DFT results

When Cd4TeSe3 [I-42m] (start: r²SCAN, carriers: electrons) is calculated with G0W0@r2SCAN, the minimum eigenvalue of the G0W0 electron effective mass tensor is 0.11 m_e, the largest principal electron effective mass (G₀W₀) is 0.11 m_e, the assured electron density-of-states effective mass (G0W0) is 0.11 m_e, the n-type Fermi surface complexity factor N_v*K* from G0W0 is 0.9 and the assured n-type complexity factor calculated with G0W0 is 0.9. When Hg2ZnS3 [Cmc21] (start: r²SCAN, carriers: electrons) is calculated with G0W0@r2SCAN, the minimum eigenvalue of the G0W0 electron effective mass tensor is 0.12 m_e, the largest principal electron effective mass (G₀W₀) is 0.13 m_e, the assured electron density-of-states effective mass (G0W0) is 0.12 m_e, the n-type Fermi surface complexity factor N_v*K* from G0W0 is 0.9 and the assured n-type complexity factor calculated with G0W0 is 0.9.